Crystal  Symmetry  Functional  Phonon-limited resistivity at 300 K along the best direction [μΩ cm]  Ratio of the highest to the lowest resistivity by direction  Phonon-limited resistivity at 77 K by Ziman's formula [μΩ cm]  Rise of the phonon-limited resistivity with temperature at 300 K [% per K]  Drude lifetime of the electrons at 300 K [fs]  Plasma energy in PBEsol [eV]
InAc3N  Pm-3m, #221  DFT (PBEsol)  35.37  1.00  6.75  0.36  10.8  3.59
AgPd3Sc  Cmmm, #65  DFT (PBEsol)  6.50  1.59  1.17  0.361  37.5  4.17